First-principles data

| crystal | space group | system | functional | volume [Å^3/atom] |
|---|---|---|---|---|
| SrLaCuO4 | I4mm | (001)-plane biaxial strain: -1.5% | PET-MAD-S 1.6 (machine-learned potential) | 12.9 |